[rev-vdW-DF2] α-cristobalite SiO2(101) with a single-silanol density of 4.9 nm⁻², band of the antisymmetric N-H stretch of NH2 bonded to N and Ru (one mode per cell) at the reacting site after the step O-Ru(EtCp)* + N2H4 → O-Ru(NHNH2)* + EtCpH (earlier: Ru(EtCp)(dmpd) binds at O-H and loses dmpd as Hdmpd; dmpd = 2,4-dimethylpentadienyl), 1.6 nm² cell (remark: not checked against measurements; the product may have lower forms): infrared intensity (per cell, field normal to the surface) = 5.8 km/mol